Simulation summary

Ga₃AsTe₂Se [#8]; DD-RSH-CAM with spin-orbit coupling; theoretical lowest direct band-to-band transition energy minus band gap in DD-RSH-CAM 0.00 eV
alpha-Y₂TiO₅; DFT (r2SCAN); K0 148 GPa
GaSnTe [#166]; r²SCAN+rVV10; formation energy per atom -0.20 eV atom⁻¹
Cs₂Te₂ [#194]; r²SCAN+rVV10; theoretical lowest direct bandgap 1.21 eV
calcite-type titanium borate [#167]; DFT (r2SCAN); crystal density 3.77 g/cm^3; formation energy ΔEcp relative to the most competing phases 26 meV atom⁻¹; atomisation energy per atom 6.74 eV atom⁻¹
lithium borocarbide (LiBC) [#194]; r²SCAN+rVV10; K0 160 GPa
La3AlO6 [Cmc21]; r²SCAN+rVV10; crystal density 5.82 g/cm^3; formation energy ΔEcp relative to the most competing phases 44 meV atom⁻¹; atomisation energy per atom 7.03 eV atom⁻¹
HfIn(201) surface [#123]; r²SCAN+rVV10; workfunction 4.05 eV